Simulation summary

| Formula | Symmetry | Functional | Result |
|---|---|---|---|
| monoclinic AgNpI6 (silver neptunium iodide) | C2/m | r2SCAN+rVV10 | Bader partial charge averaged over Ag sites 0.44 e; Bader partial charge averaged over Np sites 1.88 e; Bader partial charge averaged over I sites -0.39 e |
| monoclinic TaMoC (tantalum molybdenum carbide) | C2/m | r2SCAN | elastic stiffness C46 -33.7 GPa |
| tetragonal Sc-Mg-Zr compound ScMgZr2 | P4mm | r2SCAN | resistivity × MFP, worst axis 39.6 ×10⁻¹⁶ Ω m² |
| tetragonal Ti-Mn-Ag compound Ti3Mn2Ag | P4/mmm | r2SCAN | elastic stiffness C11 307 GPa; elastic stiffness C12 78.5 GPa; elastic stiffness C13 106 GPa; elastic stiffness C33 189 GPa; elastic stiffness C44 45.7 GPa; elastic stiffness C66 48.3 GPa |
| C22H12N4 | P-1 | r2SCAN+rVV10 shifted to the HSE06 gap | photon energy at which the direct absorption coefficient reaches 10 μm⁻¹ 1.99 eV; ideal solar cell efficiency η (thickness L = 0.5 μm, direct absorption) 15.5 % |
| hexagonal Zr6Sn2Si (zirconium tin silicide) | P-62m | r2SCAN | V/N 22 Å3/atom |
| CsPO2Cl2 | Pnma | r2SCAN | calculated Eg^dir 5.28 eV |
| tetragonal Mg-Cr-Ni compound MgCrNi6 | P4/mmm | r2SCAN | per-atom electron population of the occupied Cr(3d) states 5.1; chromium 3d band centre (filled states only, Fermi level at zero) -2.64 eV; per-atom electron population of the occupied Ni(3d) states 8.9; nickel 3d band centre (filled states only, Fermi level at zero) -2.08 eV |
| orthorhombic La-Zn-Ga compound LaZn4Ga2 | Cmmm | r2SCAN | calculated energy band gap 0.0 eV |
| TlPuTeO6 | C2/m | r2SCAN | absolute local spin moment on Pu including SOC 2.51 μ_B |
| CaY2Si6 | P6/mmm | r2SCAN | per-atom electron population of the occupied Y(4d) states 2.3; yttrium 4d band centre (filled states only, Fermi level at zero) -2.90 eV; per-atom electron population of the occupied Si(3p) states 3.0; silicon 3p band centre (filled states only, Fermi level at zero) -4.32 eV |
| CsK2InBr6 | R3 | r2SCAN+rVV10 | m*_DOS (electrons) 0.83 mₑ; CB effective density of states at room temperature 1.9e+19 cm⁻³; splitting between the lowest and second-lowest conduction bands 2.24 eV; effective hole mass 14 mₑ; valence band DOS mass 19 mₑ; effective density of states at the valence band edge at room temperature 2e+21 cm⁻³ |